DFT results

[DFT (PBEsol)] In2GaAl2N5 [I-4m2]: polycrystalline shear wave velocity = 3.802 km s⁻¹, Debye characteristic temperature from elastic data = 544.4 K
[PBEsol+DMFT] CaMn2Sn2 [No. 139]: maximum dynamically screened moment of a d shell in the paramagnetic state = 3.357 Bohr magnetons, largest instantaneous d-electron local moment = 3.531 Bohr magnetons
[HLE17] ordered In0.75Al0.25Bi [No. 6]: density of states within about 0.2 eV of the Fermi energy = 0.039 states/eV per atom
[DFT (r2SCAN)] anatase HfO2, under an applied pressure of 12 GPa: lowest zone-center optical phonon frequency (negative if imaginary) = 123.6 cm^-1
[DFT (PBEsol)] Zr6CN5 [No. 162]: density of states within about 0.4 eV of the Fermi energy = 0.272 states/eV per atom, modulus of rigidity (Hill average) = 154.8 GPa, Young's modulus (Voigt–Reuss–Hill average) = 387.0 GPa, C11 = 491.6 GPa, C12 = 151.4 GPa, C13 = 121.0 GPa
[mBEEF] LaBiInS4Cl [No. 8]: hole effective mass (harmonic mean over directions) = 1.157 m_0
[PET-OMAD-S+D3(BJ) (machine-learned potential)] ordered Ga2S2Te0.5Se0.5 [No. 44]: polycrystalline shear wave velocity = 2.220 km s⁻¹, Debye characteristic temperature from elastic data = 255.9 K
[hybrid DFT (HSE06)] YSc2Ga3N6 [P-3m1]: calculated energy gap = 1.36 eV
[DFT (LDA)] ordered Ta0.2Nb0.8 [No. 139], at the lattice parameters of TaMo4: density of states within about 0.2 eV of the Fermi energy = 1.332 states/eV per atom
[DFT (PBEsol)] NaLiIn2Te4 [I-4], +3% shear strain between [001] and [100]: lowest zone-center optical phonon frequency (negative if imaginary) = 30.65 cm^-1, direction-averaged optical dielectric constant = 6.824, long-wavelength refractive index n∞ averaged over polarisation directions = 2.612
[DFT (r2SCAN)] ScRhZn4 [F-43m], +1.2% uniaxial strain along [001] (remark: doubtful): direction-averaged optical dielectric constant = 27.59, long-wavelength refractive index n∞ averaged over polarisation directions = 5.253
[hybrid DFT (HSE06)] Ta3Tl [No. 123], under an applied pressure of 3 GPa: calculated energy gap = 0.00 eV
[DFT (r2SCAN)] Ag5In [No. 155] (remark: without LO-TO splitting): highest phonon wavenumber at q = 0 (without LO–TO splitting) = 160 cm^-1
[DFT (LDA)] ordered Hf0.2Zr0.8S0.6Se1.4 [No. 156], uniaxially strained by +2% along [11-20]: calculated direct band gap = 0.563 eV
[DFT (r2SCAN)] BaMgAu2In2 [No. 164] (remark: without LO-TO splitting): highest phonon wavenumber at q = 0 (without LO–TO splitting) = 185 cm^-1
[Tersoff (force field)] ordered Ge0.125Si0.875 [No. 121], +2% biaxial strain parallel to (001): strain energy = 7.031 meV/atom, direction-averaged in-plane stress σip (positive for tension) = 2.729 GPa
[DFT (r2SCAN)] hcp Fe, (11-20) biaxial strain, ε∥ = +1.5%, ε⊥ = 0: density of states within about 0.2 eV of the Fermi energy = 1.207 states/eV per atom, mean magnitude of the group velocity on the Fermi surface = 3.692 10⁵ m/s, strain energy = 10.66 meV/atom, direction-averaged in-plane stress σip (positive for tension) = 11.01 GPa
[PET-OMAD-S+D3(BJ) (machine-learned potential)] stibnite-type Bi2S3: E_form = -0.55 eV per atom [experiment: formation enthalpy -143 kJ/mol (298 K)]
[DFT (LDA)] Cd3STe2 [No. 186]: atomic volume = 30.0 A^3/atom
[r²SCAN-L] Cd6S4TeSe [No. 8]: hole effective mass (harmonic mean over directions) = 0.362 m_0, ΔE_mix vs. Cmc21 Cd3S2Se and Cmc21 Cd3S2Te = 3.226 meV/atom
[PET-OMat-S (machine-learned potential)] nisbite (NiSb2): E_form = -0.19 eV per atom [experiment: formation enthalpy -74.1 kJ/mol (ε)]
[hybrid DFT (HSE06)] Ca4BiSe2I [No. 139]: average electron effective mass = 0.32 m_0
[r²SCAN+D3(BJ)] RhO2F6 [No. 2], under an applied pressure of 4 GPa (remark: without LO-TO splitting): highest phonon wavenumber at q = 0 (without LO–TO splitting) = 1668 cm^-1
[hybrid DFT (HSE06)] MoSiGe [No. 153], under an applied pressure of 6 GPa: lowest zone-center optical phonon frequency (negative if imaginary) = 161.9 cm^-1